Calculated properties

When a regular Ge-Ge bond with added 2 H near the interface of GeO<sub>2</sub> on Ge(001) (model 2) (at a depth of 0.0 Å in the Ge from interface 1) is calculated with r2SCAN (remark: one site in one model; the defect moves or rebonds away from this site; this method missed its lab check), the germanium-hydrogen bond length, charge state 0 is 1.518 Å, the harmonic Ge-H stretching-mode wavenumber (q = 0) is 2166 1/cm, the Ge-H stretching-mode wavenumber including anharmonicity, charge state 0 is 2099 1/cm, the harmonic vibrational frequency of the Ge-D stretch, charge 0 is 1542 1/cm and the anharmonic Ge-D stretching frequency, charge state 0 is 1508 1/cm.